Calculated properties

crystal & system & method & remark & core-level C 1s binding energy (from the vacuum level of the adsorbate-free surface, calibrated to one measured line) [eV] \\
\hline
non-crystalline InGaZnO4 carrying 6.9 OH per nm² of surface & C atom (in C2H6GaO; bonded to 2 H, C and Ga) of the adsorbed product of the step O-GaEt2* + H2O → O-GaEt(OH)* + C2H6 (earlier: GaEt3 binds at O-H and loses Et as C2H6), adsorbed at an areal density of 0.86/nm² & r2SCAN ΔSCF on r2SCAN+rVV10 geometries & its lab check passed, but had no case like this; one small patch, and a learned potential made the glass; the surface is metastable, as it has a lower form; the product may have lower forms & 289.43 \\